| Crystal | Symmetry | Functional | Electronic permittivity by r2SCAN |
|---|---|---|---|
| Ca₂O₄Pb | Pbam | r²SCAN | 4.26 |
| Ag₂CdSiTe₄ | I4̄ | r²SCAN | 9.04 |
| HgTe₃Zn₂ | Cc | r²SCAN | 9.32 |
| Ag₂CdS₄Sn | I4̄2m | r²SCAN | 6.90 |
| Cs3In2Cl9 | R-3c | r²SCAN | 2.69 |
| La₂O₁₁Te₄ | C2/c | r²SCAN | 4.24 |
| AsP₄Y | P2₁/m | r²SCAN | 12.08 |
| Al₄CdSSb₄ | R3m | r²SCAN | 9.19 |
| AlAsGa₂Se₃ | Cm | r²SCAN | 7.26 |
| Cd₂SSe | P4̄m2 | r²SCAN | 6.01 |
| BaCdFP | P4/nmm | r²SCAN | 6.48 |
| LaPO4 | P21/c | r²SCAN | 3.33 |
| Al₂Cu₂S₃Se | C2 | r²SCAN | 6.23 |
| K₄Se₄Sn | Pnma | r²SCAN | 3.79 |
| In₂O₇Si₂ | C2/m | r²SCAN | 3.22 |
| Ag₂GeMgO₄ | Pc | r²SCAN | 4.06 |